amorphous SiO2 with 4.1 OH per nm², reaction [C4H11O2Si]* + Ru(tmm)(CO)3 → [C4H11O2Si]Ru(tmm)(CO)2* + CO (Ru(tmm)(CO)3 = tricarbonyl(trimethylenemethane)ruthenium) at a full inhibitor layer of butyltrihydroxysilane (bound by Si(nBu)(OH)3 + H* → SiC4H11O2* + H2O; 2.8 per nm²), less one molecule per cell,, 1.45 nm² cell, gas at 10 Pa; transition-state theory on r²SCAN+rVV10 (remark: not checked against measurements; from a constrained structure, not a true saddle; one patch of a glass that a learned potential made; the slab has a lower form; with estimated vibrations); log₁₀ of the Arrhenius prefactor for the surface reaction starting from the adsorbed state, in s⁻¹, at 250 °C 11.9; common logarithm of the forward reaction rate coefficient (per second, from the adsorbed state) at 250 °C -5.3
clean copper (111) surface, reaction [C2H3O2]* + HfCl4 → Cl* + [C2H3O2]HfCl3* at a full inhibitor layer of acetic acid (bound by AcOH → C2H3O2* + ½ H2; 6.7 per nm²), 1.48 nm² surface unit cell, gas-phase pressure of 10 Pa; transition-state theory on r²SCAN+rVV10 (remark: not checked against measurements; with estimated vibrations); log₁₀ of the Arrhenius prefactor for the surface reaction starting from the adsorbed state, in s⁻¹, at 250 °C 13.1; common logarithm of the forward reaction rate coefficient (per second, from the adsorbed state) at 250 °C 7.9
clean molybdenum (110) surface, reaction MoO2Cl2 → MoO2Cl2* (between the inhibitors) at a full inhibitor layer of ethanol (bound by EtOH → C2H5O* + ½ H2; 5.9 per nm²), 1.54 nm² surface unit cell, gas-phase pressure of 10 Pa; transition-state theory on r²SCAN+rVV10 (remark: not checked against measurements; from a constrained structure, not a true saddle; the adsorbed precursor is ionized, so this holds only at about one per cell; the inhibitors move aside, over an unknown barrier; the top may be a constrained point on the way into the layer; with estimated vibrations); log₁₀ of the Arrhenius prefactor for the surface reaction starting from the adsorbed state, in s⁻¹, at 400 °C 12.2; common logarithm of the forward reaction rate coefficient (per second, from the adsorbed state) at 400 °C 9.5
amorphous Si3N4, surface groups: 4.3 NH2/nm² + 4.3 NH/nm², reaction N-H* + HfCl4 → N-HfCl3* + HCl at a full inhibitor layer of 1,2-ethanedithiol (bound by ethanedithiol + NH2* → C2H5S2* + NH3; 3.4 per nm²), 1.16 nm² surface unit cell, gas-phase pressure of 10 Pa; transition-state theory on r²SCAN+rVV10 (remark: not checked against measurements; from a constrained structure, not a true saddle; its edge-sharing tetrahedra may be unusually reactive; one patch of a glass that a learned potential made; the reference layer relaxed to a lower form; the slab has a lower form; with estimated vibrations); log₁₀ of the Arrhenius prefactor for the surface reaction starting from the adsorbed state, in s⁻¹, at 250 °C 11.7; common logarithm of the forward reaction rate coefficient (per second, from the adsorbed state) at 250 °C -7.1
amorphous HfO2 with 6.7 OH/nm², reaction Ru(tmm)(CO)3 → Ru(tmm)(CO)2* + CO (Ru(tmm)(CO)3 = tricarbonyl(trimethylenemethane)ruthenium) at a full inhibitor layer of butylphosphonic acid (bound by BuPO3H2 + OH* → PC4H10O3* + H2O; 3.3 per nm²), less one molecule per cell,, 1.19 nm² surface unit cell, gas-phase pressure of 10 Pa; transition-state theory on r²SCAN+rVV10 (remark: not checked against measurements; an unconfirmed saddle; one patch of a glass that a learned potential made; with estimated vibrations); log₁₀ of the Arrhenius prefactor for the surface reaction starting from the adsorbed state, in s⁻¹, at 250 °C 13.2; common logarithm of the forward reaction rate coefficient (per second, from the adsorbed state) at 250 °C -8.2
amorphous Al2O3 with 7.2 OH per nm², reaction O-H* + Mo(PhEt)2 → O-Mo(PhEt)(PhEt·H)* (Mo(PhEt)2 = bis(ethylbenzene)molybdenum) at a full inhibitor layer of ethanol (bound by EtOH + OH* → C2H5O* + H2O; 5.4 per nm²), 1.11 nm² cell, gas at 10 Pa; transition-state theory on r²SCAN+rVV10 (remark: not checked against measurements; a spectator ligand has slipped on or left its metal; crowded by its periodic images; from a constrained structure, not a true saddle; one patch of a glass that a learned potential made; the slab has a lower form; with estimated vibrations); log₁₀ of the Arrhenius prefactor for the surface reaction starting from the adsorbed state, in s⁻¹, at 250 °C 12.2; common logarithm of the forward reaction rate coefficient (per second, from the adsorbed state) at 250 °C -19.2
Cu native-oxide surrogate, Cu2O(100) with 5.6 bridging OH per square nanometer, reaction [C2H5O]* + Ru(EtCp)2 → EtCp* + [C2H5O]Ru(EtCp) (Ru(EtCp)2 = bis(ethylcyclopentadienyl)ruthenium) at a full inhibitor layer of ethanol (bound by EtOH + OH* → C2H5O* + H2O; 5.6 per nm²), less one molecule per cell,, 1.43 nm² surface unit cell, gas-phase pressure of 10 Pa; transition-state theory on r²SCAN+rVV10 (remark: not checked against measurements; from a constrained structure, not a true saddle; with estimated vibrations); log₁₀ of the Arrhenius prefactor for the surface reaction starting from the adsorbed state, in s⁻¹, at 250 °C 14.0; common logarithm of the forward reaction rate coefficient (per second, from the adsorbed state) at 250 °C -28.1
clean ruthenium (0001) surface, reaction [CH3O3S]* + Ru(EtCp)2 → EtCp* + [CH3O3S]Ru(EtCp)* (Ru(EtCp)2 = bis(ethylcyclopentadienyl)ruthenium) at a full inhibitor layer of methanesulfonic acid (bound by MeSO3H → CH3SO3* + ½ H2; 5.7 per nm²), 1.57 nm² surface unit cell, gas-phase pressure of 10 Pa; transition-state theory on r²SCAN+rVV10 (remark: not checked against measurements; a surface atom is drawn up, over an unknown barrier; an inhibitor lifts off the surface, over an unknown barrier; from a constrained structure, not a true saddle; includes a rearrangement of the surface; with estimated vibrations); log₁₀ of the Arrhenius prefactor for the surface reaction starting from the adsorbed state, in s⁻¹, at 250 °C 12.8; common logarithm of the forward reaction rate coefficient (per second, from the adsorbed state) at 250 °C -61.7
amorphous TiO2 with 4.1 OH/nm², reaction [C6H5N]H* + Hf(NMe2)4 → [C6H5N]Hf(NMe2)3* + HNMe2 (Hf(NMe2)4 = tetrakis(dimethylamido)hafnium) at a full inhibitor layer of aniline (bound by aniline + OH* → C6H6N* + H2O; 2.7 per nm²), less one molecule per cell,, 1.46 nm² surface unit cell, gas-phase pressure of 10 Pa; transition-state theory on r²SCAN+rVV10 (remark: not checked against measurements; one patch of a glass that a learned potential made; with estimated vibrations); log₁₀ of the Arrhenius prefactor for the surface reaction starting from the adsorbed state, in s⁻¹, at 250 °C 13.1; common logarithm of the forward reaction rate coefficient (per second, from the adsorbed state) at 250 °C -3.2
bare TiN(100), reaction benzotriazole → C6H4N3* + H* (by N-H scission, with the H going to the surface's N), 1.16 nm² cell, gas at 10 Pa; transition-state theory on r²SCAN+rVV10 (remark: this method missed its lab check on sticking probabilities; with estimated vibrations); log₁₀ of the Arrhenius prefactor for the surface reaction starting from the adsorbed state, in s⁻¹, at 250 °C 13.2; common logarithm of the forward reaction rate coefficient (per second, from the adsorbed state) at 250 °C 8.5
clean tungsten (110) surface, reaction [C6H5N]H* + HfCp2Cl2 → [C6H5N]Hf(C5H5)2Cl* + HCl (HfCp2Cl2 = dichlorobis(cyclopentadienyl)hafnium) at a full inhibitor layer of aniline (bound by aniline → C6H6N* + ½ H2; 2.0 per nm²), 1.48 nm² surface unit cell, gas-phase pressure of 10 Pa; transition-state theory on r²SCAN+rVV10 (remark: not checked against measurements; from a constrained structure, not a true saddle; with estimated vibrations); log₁₀ of the Arrhenius prefactor for the surface reaction starting from the adsorbed state, in s⁻¹, at 250 °C 13.1; common logarithm of the forward reaction rate coefficient (per second, from the adsorbed state) at 250 °C 3.0
amorphous Ta2O5 with 4.7 OH/nm², reaction Hf(NMe2)4 → HfC8H24N4(H2)* (in which the surface's O-H bond parts, with what it took from the surface in brackets; Hf(NMe2)4 = tetrakis(dimethylamido)hafnium) at a full inhibitor layer of bis(dimethylamino)dimethylsilane (bound by SiMe2(NMe2)2 + H* → SiC4H12N* + C2H7N; 3.1 per nm²), less one molecule per cell,, 1.27 nm² surface unit cell, gas-phase pressure of 10 Pa; transition-state theory on r²SCAN+rVV10 (remark: not checked against measurements; a lower path may exist; from a constrained structure, not a true saddle; one patch of a glass that a learned potential made; the slab has a lower form; with estimated vibrations); log₁₀ of the Arrhenius prefactor for the surface reaction starting from the adsorbed state, in s⁻¹, at 250 °C 8.5; common logarithm of the forward reaction rate coefficient (per second, from the adsorbed state) at 250 °C -0.2
bare Co(0001), reaction Hf(NMe2)4 → Hf(NMe2)3* + NMe2* (Hf(NMe2)4 = tetrakis(dimethylamido)hafnium) at a full inhibitor layer of ethanol (bound by EtOH → C2H5O* + ½ H2; 5.4 per nm²), less one molecule per cell,, 1.47 nm² cell, gas at 10 Pa; transition-state theory on r²SCAN+rVV10 (remark: not checked against measurements; an unconfirmed saddle; the reference layer relaxed to a lower form; with estimated vibrations); log₁₀ of the Arrhenius prefactor for the surface reaction starting from the adsorbed state, in s⁻¹, at 250 °C 9.9; common logarithm of the forward reaction rate coefficient (per second, from the adsorbed state) at 250 °C -10.8